Calculated properties

| Crystal | Space group | System | Functional | Remark | ⁵¹V isotropic HFCC [MHz] | ⁵¹V anisotropic hyperfine coupling constant b (A∥ = A_iso + 2b) [MHz] |
|---|---|---|---|---|---|---|
| α-quartz silica | P3_221 | vanadium-on-Si substitution, charge -1, spin 1, about C2 symmetry, nucleus: V with 4 O at 1.86 Å, part of the defect and with the most spin | PBEsol on HSE06 geometries | transition-metal guests' couplings missed their lab check; the orbital term is left out, and may be large | -114 | 1.42 |
| diamond cubic Si | Fd-3m | vanadium (V, which isn't a vacancy) on Si's site, charge 0, spin 1/2, about D2d symmetry, nucleus: V with 4 Si at 2.45 to 2.46 Å, part of the defect and with the most spin | HSE | transition-metal guests' couplings missed their lab check; the ground state is unsure; sensitive to the k-mesh; the orbital term is left out, and may be large | -33.5 | -72.1 |